* LuO6ScY2 (No. 156), Sr-for-Y substitution (site 2 of 2), 1 in 8: DFT (PBE) (remark: doubtful) ΔE_sub 4.42 eV
* CSi3(11-20) (No. 160), 6.8 Å film: DFT (PBE) surface energy 0.93 J m⁻²
* Ga3Zr (No. 12), neutral interstitial H, 32-atom cell: DFT (PBE) greatest distance moved by any host atom 0.125 Å
* InO3Ti (No. 161): SCAN (remark: doubtful: it includes the strain energy of another functional's geometry) alloy formation enthalpy from the R-3c parent compounds In2O3 and Ti2O3 93.96 meV per atom
* fluorite-type titanium dihydride(111), 12.8 Å film: DFT-LDA (remark: doubtful: it includes the strain energy of another functional's geometry) surface energy 1.85 J m⁻²
* AsLaTe(010) (No. 62), 6.2 Å film: DFT (PBEsol) surface energy 1.05 J m⁻²
* InN3ScY (No. 44), neutral antisite Sc on the Y sublattice, 30-atom cell, from the pure elements: DFT (PBEsol) formation enthalpy -0.27 eV
* ordered Mg3P1.5As0.5 (No. 166): DFT (PBEsol) ΔH_f -0.46 eV/atom
* B20 manganese silicide(001), 4.5 Å film: DFT-LDA DOS near E_F (about ±0.2 eV) 0.637 states/eV per atom, electron spin polarization in an energy window around E_F -20.86 %, maximum site-projected spin moment 3.212 μ_B
* CGeSi2 (No. 186): DFT (PBE) DOS near E_F (about ±0.4 eV) 0.197 states/eV per atom
* Zn2STe (R3m), (11-20) surface, 4.0 Å film: DFT-LDA calculated energy gap 3.01 eV; vs measured: bulk ZnS0.5Te0.5 (alloy): band gap = 2.36 eV
* tetragonal tungstic oxide(100) (No. 130), 5.3 Å film: DFT (PBEsol) mean nearest-neighbor separation 1.771 Å, separation of the film's two opposite outermost atomic planes 4.909 Å, smallest interatomic separation 1.713 Å